Computed values

crystal, symmetry, case, theory, mean isomer shift against Ir metal [mm/s]
RhIr3Al4, I4/mmm, 193Ir Mössbauer spectrum, r2SCAN, -0.48
Sc3Ir4Al8, Fm-3m, 193Ir Mössbauer spectroscopy, r2SCAN, 1.04
Sc6Ir5Ge, Immm, 193Ir Mössbauer spectroscopy, r2SCAN, 1.18
Y2Hf5Ir3, Cmc21, 193Ir Mössbauer spectrum, r2SCAN, 2.35
Ca2NiIr4P3, P-4m2, 193Ir Mössbauer spectroscopy, r2SCAN, 0.08
TmIrSn, P-62m, 193Ir Mössbauer spectroscopy, r2SCAN, 0.69
TaNb2Ir3, P4/mmm, 193Ir Mössbauer spectroscopy, r2SCAN, 1.04
Ir5In7, I4mm, 193Ir Mössbauer spectroscopy, r2SCAN, -0.58
MgNiIr2, Cm, 193Ir Mössbauer spectroscopy, r2SCAN, 0.64
La8Ir5Pt, I-4, 193Ir Mössbauer spectroscopy, r2SCAN, 2.92
MgIr6Ga5, Cmmm, 193Ir Mössbauer spectroscopy, r2SCAN, -1.12
Hf5Ir6Zn, Immm, 193Ir Mössbauer spectroscopy, r2SCAN, 0.89